First-principles data

CaLa₂S₄ [I4̄2d, no. 122], -2% isotropic strain within the (001) plane by GGA-PBEsol → strain energy Es 9.081 meV/atom, avg. in-plane stress (+ = tension) -3.369 GPa
NbW5 [Cmmm], at 3 GPa by GGA-PBEsol → a 3.157 Å, length of lattice vector b 4.467 Å, cell parameter along the c axis 13.43 Å, ρ_calc 17.75 g/cc, mean nearest-neighbor separation 2.717 Å, minimum distance from W to its nearest neighbors 2.712 Å
α-V₂O₅ by r2SCAN+D3(BJ)-ATM → total (electronic + ionic) dielectric constant 17.3 [experimental value: static permittivity = 13.8]
MnAg₃ [Cmmm, no. 65] by GGA-PBEsol (remark: not the ground state) → ρ_calc 9.722 g/cc, mean nearest-neighbor separation 2.832 Å, a 5.686 Å, length of lattice vector b 7.959 Å, cell parameter along the c axis 2.857 Å, average of the 12 shortest interatomic distances from the Ag site 2.838 Å
MgFBr [P6₃/mmc, no. 194], +2.4% [11̄00] uniaxial strain by LAK → atomic volume 22.9 Å^3/atom
Si3GeO8 [Cmmm] by GGA-PBE → E_form -2.35 eV atom⁻¹
HfSiC₂ [P3m1, no. 156] by GGA-PBE (remark: doubtful) → average ε∞ 13.22, static refractive index n(0) averaged over directions 3.636
WNb [Pm3̄m, no. 221] by LDA (remark: without LO-TO splitting) → maximum zone-center phonon frequency (no LO-TO splitting) 238 cm-1